Calculated properties

## SrNiCo2F8 (P2/m)
r2SCAN+U results
bulk modulus: 64 GPa

## LaY3Se6 (P21/m)
r2SCAN+rVV10 results
energy of formation: -2.25 eV per atom

## half-Heusler NiZnSb
r2SCAN results
energy of formation: -0.24 eV per atom

## tetragonal Zr3Ni4Bi4 (I-42m)
r2SCAN results
energy of formation: -0.45 eV per atom